Computed values

Au4Co3IrTe8 (R-3m); hybrid DFT (HSE06) (remark: doubtful); calculated band gap Eg: 0.22 eV
CuInSe2 (R-3m); hybrid DFT (HSE06); calculated band gap Eg: 0.00 eV [measured: CuInSe2 (phase not stated): band gap 1.01 eV (300 K, slightly Cu-poor, about 23% Cu)]
CoCuInSb (P2/m), +1.6% uniaxial strain along [010], other dimensions held; mBEEF; calculated band gap Eg: 0.00 eV
NiCo4Ge2 (R-3m), +0.75% biaxial strain in the (0001) plane; HISS; calculated band gap Eg: 0.00 eV
Ag₂AsCa₃P₃ (Cm); LAK; calculated band gap Eg: 0.00 eV
GeLu (Cmcm), fixed YGe cell; hybrid DFT (HSE06); calculated band gap Eg: 0.00 eV
C₁₈H₁₀F₂N₂O₄ (P2₁/c), pressure: 2 GPa; HSE06+D3(BJ); calculated band gap Eg: 0.18 eV
BPt₄U (P6/mmm), (112̄0) biaxial strain, ε = +1%; HISS; calculated band gap Eg: 0.00 eV
C₄O₆ (P2₁/c); rVV10; calculated band gap Eg: 3.32 eV
ordered Ga₀.₇₅Al₀.₂₅Se₀.₇₅S₀.₂₅ (P3m1), (0001) biaxial strain, ε = +1.5%; rSCAN; calculated band gap Eg: 1.39 eV
Bi₂S₉Sb₂Sc₂ (Cm); HSE06+D3(BJ); calculated band gap Eg: 1.63 eV
C₁₈H₁₀Cl₂Sb₂ (P2₁/c); DD-r²SCANH; calculated band gap Eg: 4.49 eV
Al₂As₄NSb₅ (Pm), fixed In₄Al₂NSb₅ cell; hybrid DFT (HSE06); calculated band gap Eg: 0.00 eV
C₂H₉N₄Te₄P (Cc), pressure: 2.5 GPa; DSH; calculated band gap Eg: 2.14 eV
C₆H₈N₈O₈ (C2/m), pressure: 1.5 GPa; DD-PBE0; calculated band gap Eg: 2.48 eV
LiS₃Ta (Pnma), (010) biaxial strain, ε = +2%; evGW0@r²SCAN; calculated band gap Eg: 1.89 eV